Calculated properties

Compound  Space group  Case  Method  Remark  Result
IGZO (InGaZnO₄)  P2/m  Mg-N pair (Mg_Zn–N_O), with its cations ordered, on the O site with 2 Ga + 2 Zn neighbours at a mean 2.03 Å, net spin 1 μB at charge 0 and 0 μB at charge -1  r²SCAN  the pair isn't bound at some charges; this method missed its lab check  charge-state transition level (0/-) referenced to the VBM 1.20 eV; charge-state transition level (0/-) under the CBM 0.59 eV
yttrium aluminum garnet (YAG)  -  interstitial Fe (Feᵢ)  r2SCAN with HSE06 band edges  a lower state may be missing; less sure for a partly filled d or f shell; an unsure finite-size correction; the host's gap may be too narrow  charge-state transition level (3+/2+) referenced to the VBM 2.16 eV; charge-state transition level (3+/2+) under the CBM 4.09 eV